HSE06 on r2SCAN geometries run on amorphous InGaZnO4 of low density (5.24 g/cm³), Ga atom (bonded to 4 O; 3.60 Å from the defect) at interstitial H (charge -1; as H on metal; nearest metals Zn at 1.6 Å, Zn at 1.7 Å, In at 3.3 Å, Zn at 3.4 Å and Zn at 3.4 Å) (remark: such values missed their lab check; a learned potential made the glass; usually not the lowest form at this charge) finished: ⁷¹Ga quadrupolar coupling constant C_Q = 20.8 MHz